Simulation summary

With the RPA on the rivals' mixture (on r2SCAN's orbitals), we obtain for Ti5MoN6 (space group C2/m) an E_RPA(compound) − E_RPA(competing phases) of 17 meV atom⁻¹.
Calculations on Hf5N4 (space group R-3m) with the RPA on the rivals' mixture (on r2SCAN's orbitals) yield an E_RPA(compound) − E_RPA(competing phases) of 62 meV atom⁻¹.
Calculations on IrErP (space group I4_1md) with the RPA on the rivals' mixture (on r2SCAN's orbitals) yield an E_RPA(compound) − E_RPA(competing phases) of 69 meV atom⁻¹.
With the RPA on the rivals' mixture (on r2SCAN's orbitals), we obtain for MgPd5Te (space group P4/mmm) an E_RPA(compound) − E_RPA(competing phases) of -43 meV atom⁻¹.
Calculations on ordered Mg0.25Cd0.75Te (space group Amm2) with the RPA on the rivals' mixture (on r2SCAN's orbitals) yield an E_RPA(compound) − E_RPA(competing phases) of 3 meV atom⁻¹.
Calculations on ilmenite-type ZnGeO3 (space group R-3) with the RPA on the rivals' mixture (on r2SCAN's orbitals) yield an E_RPA(compound) − E_RPA(competing phases) of 10 meV atom⁻¹.
With the RPA on the rivals' mixture (on r2SCAN's orbitals), we obtain for MgHf5N6 (space group C2/m) an E_RPA(compound) − E_RPA(competing phases) of 17 meV atom⁻¹.
Calculations on rubidium tetraperoxoniobate (space group I-42m) with the RPA on the rivals' mixture (on r2SCAN's orbitals) yield an E_RPA(compound) − E_RPA(competing phases) of 39 meV atom⁻¹.
Calculations on W5Si3 (space group I4/mcm) with the RPA on the rivals' mixture (on r2SCAN's orbitals) yield an E_RPA(compound) − E_RPA(competing phases) of 12 meV atom⁻¹.
With the RPA on the rivals' mixture (on r2SCAN's orbitals), we obtain for SnHfO4 (space group Cmmm) an E_RPA(compound) − E_RPA(competing phases) of 25 meV atom⁻¹.
With the RPA on the rivals' mixture (on r2SCAN's orbitals), we obtain for SnTi3O8 (space group Cmmm) an E_RPA(compound) − E_RPA(competing phases) of 24 meV atom⁻¹.
With the RPA on the rivals' mixture (on r2SCAN's orbitals), we obtain for BaPd2P4 (space group I4/mmm) an E_RPA(compound) − E_RPA(competing phases) of 50 meV atom⁻¹.
With the RPA on the rivals' mixture (on r2SCAN's orbitals), we obtain for Mg2Cs3Cl7 (space group I4/mmm) an E_RPA(compound) − E_RPA(competing phases) of 2 meV atom⁻¹.